Mn substituting for W in NbWMo6 (space group P4/mmm) (1 in 4) was studied in PBEsol, where its density of states within about 0.4 eV of the Fermi level equals 0.588 states/eV per atom, its spin polarisation near the Fermi level equals 10.47 % and its largest spin moment on one atom equals 1.827 μB.
Within r²SCAN, Y2RuIr3Si4 (space group C222) is found to have a density of states within about 0.4 eV of the Fermi level of 0.459 states/eV per atom.
BaIrIn4 (space group Pmma) was studied in r²SCAN+SOC, where its density of states within about 0.4 eV of the Fermi level equals 0.352 states/eV per atom.
Within HSE06, a neutral Y vacancy (14-fold site) in Y3AlN (space group Cmcm) (30-atom cell) is found to have a density of states within about 0.4 eV of the Fermi level of 0.524 states/eV per atom.
Cu3SbS4 (space group P-43m) was studied in HSE06, where its density of states within about 0.4 eV of the Fermi level equals 0.127 states/eV per atom.
Within TASK, Sr2PtNiO6 (space group R-3) is found to have a density of states within about 0.4 eV of the Fermi level of 0.508 states/eV per atom.
Within HSE06, In2Sn2BiSb (space group P-4m2) (remark: doubtful) is found to have a density of states within about 0.4 eV of the Fermi level of 0.232 states/eV per atom.
Within r²SCAN, V_Sr (q = 0) in Sr2RuGa3 (space group P6_3/mmc) (36-atom cell) is found to have a density of states within about 0.4 eV of the Fermi level of 0.546 states/eV per atom.
Within r²SCAN, MgRh2Si (space group Fm-3m) (remark: doubtful) is found to have a density of states within about 0.4 eV of the Fermi level of 0.330 states/eV per atom.
Within HSE06, Ni_Cu in ScTiCu4GaAl (space group P4/mmm) (1 in 16) is found to have a density of states within about 0.4 eV of the Fermi level of 0.240 states/eV per atom.
Within r²SCAN, Al_Ge (8-fold site) in Pd25Ge9 (space group P-3) (1 in 9) is found to have a density of states within about 0.4 eV of the Fermi level of 0.419 states/eV per atom.
antiperovskite Cu4N was studied in SCAN, where its density of states within about 0.4 eV of the Fermi level equals 0.330 states/eV per atom.
P_S in 2H-niobium disulfide (25% P) was studied in HSE06+D3(BJ), where its density of states within about 0.4 eV of the Fermi level equals 0.367 states/eV per atom.
Fe substituting for Ti (6-fold site) in TiO (space group P-62m) (1 in 18) was studied in LDA (remark: doubtful: the average over energy may be far from the value at the Fermi level itself, and can even change the other way), where its density of states within about 0.4 eV of the Fermi level equals 0.227 states/eV per atom.
V3B3C (space group Cmcm) was studied in HSE06, where its density of states within about 0.4 eV of the Fermi level equals 0.299 states/eV per atom.
An atomically thin sheet of ordered GeS1.5Te0.25Se0.25 was studied in TASK, where its density of states within about 0.4 eV of the Fermi level equals 0.132 states/eV per atom.
Within HSE06, Pb_In in In2GaBSb4 (space group Pmm2) (1 in 8) is found to have a density of states within about 0.4 eV of the Fermi level of 0.146 states/eV per atom.
Mg5Pt6Al (space group Immm) was studied in PBEsol, where its density of states within about 0.4 eV of the Fermi level equals 0.227 states/eV per atom.
Within HISS, Rh_Si (q = 0) in Sr2RuRhSi2 (space group P-4m2) (24-atom cell) is found to have a density of states within about 0.4 eV of the Fermi level of 0.349 states/eV per atom.
Within vdW-DF2, V_Al (q = 0) (5-fold site) in Ba2Au2Al6Si3 (space group I4mm) (26-atom cell) is found to have a density of states within about 0.4 eV of the Fermi level of 0.347 states/eV per atom.
Hf2Cr3Si (space group P6_3/mmc) was studied in HSE06, where its density of states within about 0.4 eV of the Fermi level equals 0.657 states/eV per atom.
Within HSE06, ordered PdSnTe3.5Se0.5 (space group P1) is found to have a density of states within about 0.4 eV of the Fermi level of 0.339 states/eV per atom.
Y_Lu in LuCuSi (space group P6_3/mmc) (1 in 8) was studied in SOGGA, where its density of states within about 0.4 eV of the Fermi level equals 0.408 states/eV per atom.
Within PBEsol, La3Pt3P2 (space group Cmcm) is found to have a density of states within about 0.4 eV of the Fermi level of 0.512 states/eV per atom, a shear modulus (Hill average) of 35.63 GPa, a Young's modulus (Hill average) of 95.29 GPa, a Poisson's ratio (Hill average) of 0.337, a longitudinal speed of sound in a polycrystal of 3.795 km/s and a transverse speed of sound in a polycrystal of 1.880 km/s.